Calculated properties

We ran r²SCAN+U on WMnYNaO6 (space group P2_1) and found that its largest site-resolved magnetic moment is 4.16 μB, its saturation magnetic polarisation Js is 0.00 T and its energy of the lowest non-ferromagnetic order relative to the ferromagnetic state is -4 meV per magnetic atom.